Simulation summary

Compound, Symmetry, System, Functional, Remark, Result
quartz (silica), P3121, "boron incorporated on the silicon sublattice (BSi), 1 in every 9 substituted", DFT (LDA), -, net μ_spin per cell 1 μ_B; maximum atom-resolved spin moment 0.258 μ_B
tetragonal Mo1 Ni1, P4/nmm, -, EAM (force field), doubtful: it relaxed to a cell whose proportions differ from the given one's by over 8%; without LO-TO splitting, highest phonon wavenumber at q = 0 (without LO–TO splitting) 234 cm-1